First-principles data

According to LDA, AgCuIn2Bi2 (F222) (remark: doubtful: it includes the strain energy of another functional's geometry) has an E_form of 0.11 eV atom⁻¹.

At the optB88-vdW level, Ti3NbAl2C2 (P3m1) shows a mean density of states in a window of roughly ±0.4 eV centred on EF of 0.403 states/eV per atom.

According to r²SCAN, Sb on the Si site (site 2 of 2) in Ti10Ge3Si3 (Amm2) (1 out of 6) has a mean density of states in a window of roughly ±0.4 eV centred on EF of 0.684 states/eV per atom.

According to HSE, Mn on the vanadium site (site 3 of 3) in V5S8 (pentavanadium octasulfide) (C2/m) (1 out of 10) (remark: doubtful: it includes the strain energy of another functional's geometry) has a substitutional energy of -0.69 eV.

At the vdW-DF-cx level, O on the Cl site (3-fold site) in α-Y2NCl3 (1 out of 12) (remark: doubtful: the run may have ended in a false, metastable or unconverged electronic or spin state) shows a computed widest DOS gap near the Fermi level EF of 3.438 eV and a computed energy of the lowest unoccupied state relative to the highest occupied state of 0.000 eV.

At the PBEsol+D3(BJ) level, a neutral missing S atom (5-fold site) in LiSbS2 (R-3) (48-atom supercell, elemental reference states) shows a ΔEf of 1.96 eV.

At the r²SCAN+D4 level, the (0001) facet of Mg3BN3 (magnesium boron nitride) (P63/m) (4.5 Å slab) shows an electron affinity of 2.58 eV.

At the HSE level, Ni2B (I4/mcm) shows a mean density of states in a window of roughly ±0.4 eV centred on EF of 0.385 states/eV per atom.

According to GGA-PBEsol, TiMoWO9 (P4mm) (remark: doubtful: two programs disagree under PBEsol) has a net magnetic moment μ of 0.16 Bohr magnetons per atom.

At the r²SCAN level, Pb substituting for Mg (12-fold site) in Mg2Si (Pnma) (1 in 16) shows an a of 7.020 Å, a b of 4.226 Å, a lattice parameter c of 8.101 Å, a mean dopant–neighbour distance over the 12 closest atoms of 3.122 Å and a ΔV_atom/V_atom of 2.434 %.

According to HSE, Pd6AuIn8 (R-3) (remark: doubtful: it includes the strain energy of another functional's geometry) has an E_form of -0.61 eV atom⁻¹.

At the r²SCAN+SOC level, the (100) surface of V2WSi2 (P4/mbm) (9.7 Å film) shows a mean density of states in a window of roughly ±0.2 eV centred on EF of 0.686 states/eV per atom.

According to optB88-vdW, Au on the Nb site (site 2 of 2) in 1T''-niobium ditelluride (1 out of 9) (remark: doubtful: it includes the strain energy of another functional's geometry) has a substitutional energy of 1.70 eV.

According to GGA-PBEsol, Sn on the Al site (site 2 of 2) in KAlS2 (C2) (1 out of 8) has a net magnetic moment of the simulation cell (spin only) of 1 Bohr magnetons and a maximum atom-resolved spin moment of 0.173 Bohr magnetons.

According to rVV10, a neutral missing Se atom (site 8 of 8) in TaWMo2Se8 (Cm) (calculated in a cell of 24 atoms) has a mean density of states in a window of roughly ±0.4 eV centred on EF of 0.232 states/eV per atom.

According to LDA, a neutral Au vacancy in BaAu3Bi3 (P63/m) (28-atom cell, from the pure elements) (remark: doubtful: it includes the strain energy of another functional's geometry) has a ΔEf of 0.88 eV.

At the HSE level, Ga5SnP2As2Sb2 (Cm) (middle one of the dopant pairs) (remark: doubtful: it includes the strain energy of another functional's geometry) shows a pair interaction energy E_int (negative values indicate attraction) of -0.026 eV.

At the MS0 level, a neutral missing Mg atom in MgGa6Al (P4/mmm) (32-atom supercell, elemental reference states) (remark: doubtful: it includes the strain energy of another functional's geometry) shows a ΔEf of 0.72 eV.

At the GGA-PBEsol level, LaCoPdSb2 (P4/nmm) shows an E_form of -0.79 eV atom⁻¹.

At the rVV10 level, an isolated sheet of Ti2SbTe2 (R-3m) (3-layer slab) shows a cleaving energy of 0.52 J m⁻².

According to HSE, YAu4Zn3(10-10) surface (R-3m) (5.1 Å slab) (remark: doubtful: it includes the strain energy of another functional's geometry) has a surface energy of 0.89 J m⁻².

At the GGA-PBEsol level, S on the N site (next to 6 W) in V2W3C2N3 (P3m1) (1 out of 12) shows a substitutional energy of 3.06 eV.

At the HSE level, ZnIn2S4 (zinc indium sulfide) (P-42m) shows a computed electronic band gap of 2.58 eV. When ZnIn2S4 (phase not stated) is measured, the band gap is 2.3 eV.

According to SevenNet-0 (machine-learned potential), a neutral missing Fe atom (site 2 of 2) in MnFe6Ga6 (Immm) (26-atom supercell, elemental reference states) has a ΔEf of 0.92 eV.

According to HSE, a neutral missing Sn atom in SnSi5C6 (P-4m2) (calculated in a cell of 48 atoms) (remark: doubtful) has a net magnetic moment of the simulation cell (spin only) of 2 Bohr magnetons and a maximum atom-resolved spin moment of 0.218 Bohr magnetons.

According to r²SCAN, a slab cut parallel to the (100) plane of Fe10Si (approximately 10 Å thick, with Ni on the outermost Fe sites) has a vacuum work function of 4.37 eV.

According to GGA-PBEsol, a (110) film of WRh (about 8 Å thick ({100} on the underlying cubic axes), with Ir for the outermost Rh) has a vacuum work function of 4.97 eV.

According to GGA-PBEsol, Pd7GaAs2 (I4/mmm) has a bulk modulus K of 171 GPa.

At the vdW-DF3-opt1 level, BeZn3SeTe3(010) surface (Cm) (8.3 Å slab) shows a computed electronic band gap of 1.89 eV.

According to PET-OMat-S (machine-learned potential), SrPdAgAs2(100) surface (P4/nmm) (6.6 Å slab) has a surface energy of 0.69 J m⁻².

At the r²SCAN+SOC level, the (100) surface of Rh2Ge (Pnma) (5.4 Å film) (remark: doubtful: it includes the strain energy of another functional's geometry) shows a surface energy of 1.81 J m⁻².

At the GGA-PBEsol level, LaSbP2(010) surface (Cm) (7.9 Å slab) (remark: doubtful: the cells may differ in a second way, such as a distortion that only some of them made, so their differences needn't come from the stated change) shows a surface energy of 0.88 J m⁻².